Calculations on GaB4As3PSb (P1) (at 3 GPa) with HSE06 yield a longest B bond length in the first coordination shell of 2.263 angstrom and a relative volume change of -2.282 %. With r2SCAN, we obtain for In4GaB2P7 (Imm2) (+3% biaxial strain in the (010) plane) a longest B bond length in the first coordination shell of 2.278 angstrom and a strain perpendicular to the (010) plane of -1.503 %. With r2SCAN, we obtain for Sc6BC (P2/m) (+1.6% biaxial strain in the (001) plane) a longest B bond length in the first coordination shell of 2.424 angstrom and a strain perpendicular to the (001) plane of -0.628 %. With r2SCAN, we obtain for orthorhombic B6Nb5 (Cmmm, No. 65) a longest B bond length in the first coordination shell of 1.884 angstrom. Calculations on orthorhombic B4Mn (Pnnm, No. 58) (+3% biaxial strain in the (100) plane) with PBEsol yield a longest B bond length in the first coordination shell of 2.170 angstrom and a strain perpendicular to the (100) plane of -1.193 %. Calculations on orthorhombic BSiTi3 (Cmcm, No. 63) (at 6 GPa) with r2SCAN yield a longest B bond length in the first coordination shell of 2.190 angstrom and a relative volume change of -3.688 %. Calculations on β-BMo (-0.5% biaxial strain in the (100) plane) with r2SCAN yield a longest B bond length in the first coordination shell of 1.839 angstrom and a strain perpendicular to the (100) plane of 0.368 %. Calculations on monoclinic AsB3InP3 (Cm, No. 8) (at 2 GPa) with r2SCAN yield a longest B bond length in the first coordination shell of 2.260 angstrom and a relative volume change of -1.717 %. Calculations on AlB2Mn2 MAB phase (-1.2% biaxial strain in the (001) plane) with r2SCAN yield a longest B bond length in the first coordination shell of 1.725 angstrom and a strain perpendicular to the (001) plane of 0.562 %. With HSE06, we obtain for orthorhombic B4Mg (Pnma, No. 62) (+2.4% biaxial strain in the (100) plane) a longest B bond length in the first coordination shell of 1.835 angstrom and a strain perpendicular to the (100) plane of -1.921 %. Calculations on triclinic C17H22B10 (P-1, No. 2) (at 1 GPa) with HSE06+D3 yield a longest B bond length in the first coordination shell of 1.184 angstrom and a relative volume change of -7.147 %. With r2SCAN, we obtain for orthorhombic B4CaO7 (Cmcm, No. 63) a longest B bond length in the first coordination shell of 1.630 angstrom. With r2SCAN, we obtain for oP10-B4Fe (-3% biaxial strain in the (001) plane) a longest B bond length in the first coordination shell of 2.098 angstrom and a strain perpendicular to the (001) plane of 1.836 %. With HSE06, we obtain for monoclinic AlBCu4Ga2S8 (C2, No. 5) (-1% biaxial strain in the (001) plane) a longest B bond length in the first coordination shell of 1.958 angstrom. Calculations on monoclinic B2CoPd (P21/c, No. 14) (-1% uniaxial strain along [010]) with PBEsol yield a longest B bond length in the first coordination shell of 1.829 angstrom and an average strain perpendicular to the loading direction of 0.429 %. Calculations on orthorhombic BCr2 (Fddd, No. 70) (+2.4% biaxial strain in the (001) plane) with r2SCAN yield a longest B bond length in the first coordination shell of 2.232 angstrom and a strain perpendicular to the (001) plane of -1.259 %. Calculations on PuRuB4 (Cmmm) (+3% uniaxial strain along [010]) with PBEsol (remark: not the ground state) yield a longest B bond length in the first coordination shell of 1.895 angstrom and an average strain perpendicular to the loading direction of -0.562 %. With r2SCAN, we obtain for TaNiB (Cmcm) a longest B bond length in the first coordination shell of 1.791 angstrom.